{"formula": "trigonal Ti3Ta3C4Si2", "sg": "P-3m1", "case": "neutral Ti-on-Ta antisite defect (TiTa) (3-fold site), vs. pure elements, 48 atoms/cell", "xc": "MACE-MPA-0 (machine-learned potential)", "defect formation energy [eV]": -0.7}